1. PtCoNiSi6 (space group I4mm): PBE density of states within about 0.2 eV of the Fermi energy 0.175 states/eV per atom
2. Cr$_6$RuIrN$_2$ (space group P4/mmm, no. 123), biaxial ε$_∥$ = +3%, (001) plane: r2SCAN density of states within about 0.2 eV of the Fermi energy 1.292 states/eV per atom